DFT results

formula; symmetry; case; functional; result
diamond (carbon); -; beryllium-magnesium pair (Be_C–Mg_C), charge -1, spin 1/2, about Cs symmetry, nucleus: Be with 6 C at 1.62 to 1.92 Å and 1 Mg at 1.91 Å, part of the defect, 3.43 Å from the atom with the most spin; r²SCAN on HSE06 geometries; "isotropic ⁹Be hyperfine coupling a 0.66 MHz; axial ⁹Be hyperfine coupling b (A∥ = a + 2b) -0.15 MHz; quadrupole coupling eQVzz/h of ⁹Be 2.11 MHz; net spin on the atom (in its Voronoi cell) 0.002 electrons"
h-boron nitride; P6_3/mmc; boron-beryllium pair (B_N–Be_B), at the measured lattice, charge 0, spin 1/2, about Cs symmetry, nucleus: Be with 3 N at 1.59 to 1.92 Å, part of the defect, 2.15 Å from the atom with the most spin; hybrid DFT (HSE06); "isotropic ⁹Be hyperfine coupling a -6.49 MHz; axial ⁹Be hyperfine coupling b (A∥ = a + 2b) -1.63 MHz; net spin on the atom (in its Voronoi cell) 0.088 electrons; net s spin on the atom (in its PAW sphere) 0.005 electrons; net p spin on the atom (in its PAW sphere) 0.029 electrons"